According to r²SCAN, tetragonal InTi2Zr (P4/mmm, No. 123) has a Néel transition temperature of 343 K, a mean-field ordering temperature of 407 K and a Weiss constant θ of -64 K.